At the r²SCAN+rVV10 level, C₂H₄ on the hydroxylated (111) surface of cubic bixbyite Y₂O₃, 3.1 bridging OH nm⁻² (not dissociated, surface concentration 0.52E14 cm-2) shows a deformation energy of the surface of 0.03 eV, a deformation energy of the adsorbate of 0.00 eV, an interaction energy of the deformed adsorbate and surface of -0.52 eV, a nonlocal dispersion term of the adsorption energy of -0.20 eV, a zero-point energy change on adsorption of 0.03 eV and a highest harmonic wavenumber of the adsorbate of 3212 cm-1.

According to r²SCAN+rVV10, Ga(CH3)3* on clean IrO₂(110) (not dissociated, surface concentration 0.83E14 cm-2) (remark: distant slab atoms move, so it may depend on the cell's size; the thin slab distorts; at best metastable, as a reacted form is lower in r2SCAN+rVV10) has a deformation energy of the surface of 0.20 eV, a deformation energy of the adsorbate of 0.55 eV, an interaction energy of the deformed adsorbate and surface of -2.94 eV and a nonlocal dispersion term of the adsorption energy of -0.50 eV.